PBEsol run on Co in P6_3/mmc, tensile axis ∥ [0001], all other σ_ij = 0 finished: true stress at 1% tensile strain = 4.00 GPa, true stress at 2.5% tensile strain = 9.53 GPa, true stress at 5% tensile strain = 17.5 GPa, true stress at 7.5% tensile strain = 24.0 GPa, true stress at 10% tensile strain = 29.4 GPa